1. Al in Fm-3m, cubic, (111) cleavage through a layer of interstitial H, 14.52 H per nm² or 1 per primitive cell of the plane, neutral cell, cut between atomic planes 2.30 Å apart: RPBE on rescaled r2SCAN geometries (remark: not checked against measurements; the guests by themselves already part the crystal) rigid ΔW_sep per H atom (doped minus pure crystal) 0.01 eV, critical stress σ_c for rigid cleavage, estimated at the r²SCAN peak-stress opening 13.9 GPa, peak traction change Δσ_max/σ_max,0 relative to the pure crystal (estimated at the r²SCAN peak opening) 29.0 %